PtPdCo2Ge2 (space group No. 99) by DFT-r2SCAN => total magnetic moment per atom 0.0 μB/atom
HgRb4F7 (space group No. 12) by DFT-r2SCAN => m_e* 47.00 m_e
Ba2ScGeS5 (space group Cmc21) by r²SCAN+rVV10 (remark: metallic, and in good metals electrons carry most of the heat) => K/G 1.84, longitudinal acoustic velocity 4.48 km/s, shear wave velocity 2.51 km/s, average speed of sound 2.80 km/s, θ_D 284 K, minimum lattice thermal conductivity 0.61 W m⁻¹ K⁻¹
Na3HoI6 (space group C2) by r²SCAN+rVV10 => ΔE_f -1.5 eV/atom